DFT-r2SCAN predicts that the B_i-N_i defect pair in Cu in Fm-3m, cubic (108-atom host supercell, solutes separated by 4.35 Å, no host atom adjacent to both, 6 copper atoms around B and 6 around N) (remark: not checked against measurements; the lone B has another site of nearly the same energy; may not be converged with the k-mesh) has a binding energy of the complex (positive if association is favoured) of 0.030 eV.

PBEsol on rescaled r²SCAN geometries gives an interstitial oxygen atom paired with a substitutional phosphorus atom on the aluminum site in Al in Fm-3m, cubic (4.57 Å pair in a 108-site cell, 1 host atom common to both first shells, O–Al coordination number 4) (remark: not checked against measurements; takes r2SCAN's k-mesh correction, which is too large for this functional) a binding energy of the complex (positive if association is favoured) of 0.040 eV.